DFT results

We ran phonons at Γ and the response to a field (r2SCAN) on AcGaAlH (P3m1, no. 156) (temperature: 300, bands: hse06, carriers: holes, doping: 19) and found that its ε$_s$ (AMSET input) is 34.7 and its effective polar optical phonon energy is 29 meV.
When SrLuS$_2$ (R$\bar{3}$m, no. 166) is calculated with DFT-r2SCAN, the net spin moment is 0.00 μ_B/atom.
We ran DFT-PBEsol on Sr$_2$ZnGaS (R3m, no. 160) and found that its 300 K nanowire resistivity for a square cross section 8 nm on a side is 35.7 μΩ-cm.
When Cs$_2$Tl$_2$V$_2$O$_7$ (R$\bar{3}$m, no. 166) is calculated with DFT-r2SCAN, the density is 5.16 g cm⁻³, the energy relative to competing phases is 26 meV per atom and the crystal binding energy relative to isolated atoms is 4.85 eV per atom.